{"formula": "Zr5Pb3Sn", "sg": "No. 193", "case": "r2SCAN-optimized geometry", "xc": "PBEsol + Boltzmann transport with a constant mean free path", "remark": "the same calculation in r2SCAN missed its lab check; so anisotropic that a polycrystal's value can lie far from the mean", "apparent carrier density from the size of the mean Hall coefficient at 295 K [×10²² cm⁻³]": 2.13, "Hall mobility at 295 K per nm of mean free path [cm²/(V s)]": 1.23}
{"formula": "Pb2P3O10", "sg": "No. 8", "case": "structure optimized with r2SCAN, axes chosen so that b > a > c", "xc": "PBEsol + Boltzmann transport with a constant mean free path", "remark": "the same calculation in r2SCAN missed its lab check; so anisotropic that a polycrystal's value can lie far from the mean", "apparent carrier density from the size of the mean Hall coefficient at 295 K [×10²² cm⁻³]": 1.26, "Hall mobility at 295 K per nm of mean free path [cm²/(V s)]": 1.17}